With DFT-r2SCAN, we obtain for AgAlCr4Se8 (space group F-43m) (remark: without LO-TO splitting) a highest Γ-point phonon frequency of 321 1/cm.
Calculations on AlTaO4 (space group I41md) with DFT-r2SCAN (remark: without LO-TO splitting) yield a highest Γ-point phonon frequency of 891 1/cm.